| compound | symmetry | system | theory | remark | displacement d_max of the most displaced host atom [Å] |
|---|---|---|---|---|---|
| Rb2LiAlH6 | P-3m1, no. 164 | neutral O at an interstitial site (O_i), 60-atom cell | HSE06 | - | 1.041 |
| BaGa | I4/mmm, no. 139 | neutral Ga vacancy (V_Ga), 64-atom cell | r2SCAN | doubtful: the cells may differ in a second way, such as a distortion that only some of them made, so their differences needn't come from the stated change | 0.246 |
| Ca3Cu2O4Br2 | I4/mmm, no. 139 | neutral Ca self-interstitial (Ca_i), 33-atom cell | r²SCAN+D3(BJ) | - | 2.349 |
| YRuAl11 | P-1, no. 2 | neutral N at an interstitial site (N_i), 26-atom cell | r2SCAN | - | 0.054 |